Calculated properties

According to a mean-field microkinetic model on RPBE//rev-vdW-DF2 (worse than guessing on published processes), thermal ALD of Ni on Ni(111) from NiCl2, then CH3OH (doses: 10 Pa for 2 s then 100 Pa for 10 s, with 5 s purges) (remark: this model missed its lab check; growth may be false or begin too cold, as the functionals may put it too far downhill; no growth of Ni) has a net per-cycle Ni growth at 100 °C of 0.00 atoms/nm², a net per-cycle Ni growth at 200 °C of 0.00 atoms/nm², a net per-cycle Ni growth at 300 °C of 0.00 atoms/nm² and a net per-cycle Ni growth at 400 °C of 0.013 atoms/nm².